- aqueous-phase hydrolysis of the Si-O linkage by H₃O⁺ in the Si(OH)₃-OSiF₃ cluster representing SiO₂, 3 added explicit waters, c(etchant) = 1 mol/L, along the associative path: PBE0-D3(BJ)/SMD//B3LYP-D4 (remark: this method missed its lab check; probably too high, as the hydronium must stay beside the bond) free energy of activation ΔG_act (25 °C, max. rise from reactants or any prior minimum) 81.7 kJ mol⁻¹, log10(k_Eyring/s⁻¹) per bond at 25 °C with 1 mol/L etchant -1.5